[DFT-PBEsol] MgZnSi2O6 (R3, No. 146): bulk modulus = 202 GPa
[PBE+D3(BJ)] InGaSe2 (R3m) (remark: without LO-TO splitting): highest Γ-point phonon frequency = 268 cm-1
[DFT-PBE] ZrCoSi (Pnma, No. 62): formation energy per atom = -0.87 eV/atom
[PET-OMat-S (machine-learned potential)] RuSi2 (Fm-3m, No. 225), keeping the NiSi2 lattice (remark: without LO-TO splitting): highest Γ-point phonon frequency = 369 cm-1
[DFT-PBE] NbVP2 (Imm2), -1.5% biaxial strain in the (001) plane: volume per atom = 14.5 A^3/atom
[DFT-PBE] CoP6Te2 (P-62m, No. 189): formation energy per atom = 0.39 eV/atom
[DFT-PBEsol] TlGaPAs (P3m1, No. 156), uniaxially strained by +1% along [0001]: volume per atom = 24.9 A^3/atom
[PW91] AuInSe2 (P3m1): electronic density of states near the Fermi level (within about 0.2 eV) = 0.193 states/eV per atom
[DFT-r2SCAN] ordered AuCl0.8Br0.2 (I4/mmm, No. 139) (remark: doubtful: it relaxed to a cell whose proportions differ from the given one's by over 8%): volume per atom = 25.7 A^3/atom
[WC] MnPtPdNi (Pmmm), on the lattice of MnCoPdNi: net spin moment = 1.10 μ_B/atom
[DFT (LDA)] Pb3C2Ge (P3m1, No. 156), 3 GPa: electronic density of states near the Fermi level (within about 0.4 eV) = 0.195 states/eV per atom
[DFT-PBEsol] ZrTaCN (P4/mmm, No. 123): elastic stiffness c13 = 105.7 GPa, elastic stiffness c33 = 744.9 GPa, elastic stiffness c44 = 163.2 GPa, Hill-averaged Poisson ratio = 0.233, polycrystalline longitudinal elastic wave velocity vl = 7.158 km s⁻¹, transverse wave speed cT in a polycrystalline solid = 4.224 km s⁻¹